Simulation summary

Compound  System  Method  Remark  Quadrupole coupling C_Q of ⁶⁷Zn [MHz]
a-InGaZnO<sub>4</sub> cooled at a rate of 270 × 10¹² K/s  Zn atom (bonded to 4 O; 3.74 Å from the defect) at an O vacancy (charge 0; the missing O was bonded to 1 In and 2 Ga; nearest metals Ga at 1.4 Å, Ga at 1.5 Å, In at 2.3 Å, In at 3.3 Å and In at 3.7 Å)  HSE06 on r²SCAN geometries  such values missed their lab check; a learned potential made the glass; includes a lasting rearrangement of the glass  33.1